Computed values

MgTi3Co4 (space group R-3m), (0001) surface
functional: RPBE
remark: on the Co side of (0001), N next to Co and Ti, H to Ti
activation barrier Ea for NH₃(ads) dissociation calculated with the RPBE functional: 0.44 eV
RPBE transition-state energy for NH₃ dissociation: -0.139 eV